Simulation summary

When Ge1 Se2 [Pa-3, #205] is calculated with MS2 (remark: doubtful: it includes the strain energy of another functional's geometry), the energy relative to the P41212 structure is 164.1 meV/atom.